First-principles data

Compound; Space group; Functional; Result
In2Au2Pd2ZrHf; P-4m2, tetragonal; r²SCAN; "states at the Fermi level per eV per atom of its element (Hf 5d) 0.72; states at the Fermi level per eV per atom of its element (Zr 4d) 0.91; states at the Fermi level per eV per atom of its element (Pd 4d) 0.20; states at the Fermi level per eV per atom of its element (Au 5d) 0.11; states at the Fermi level per eV per atom of its element (In 5s) 0.023; states at the Fermi level per eV per atom of its element (In 5p) 0.29"
Zn5Ir2Rh; I4/mmm, tetragonal; r²SCAN; "permittivity at 633 nm (ε1) -2.3; permittivity at 633 nm (ε2) 21"
Pt2IrSc4; R-3m, rhombohedral; r²SCAN; resistivity times mean free path along worst axis 21.6 ×10⁻¹⁶ Ω m²
FeNa2O3; P-1, triclinic; r2SCAN+U; "electron mass (at 19° from [01−1]) 4.2 m_e; electron mass (at 5° from [101]) 7.6 m_e; electron mass (at 16° from [1−1−1]) 20 m_e"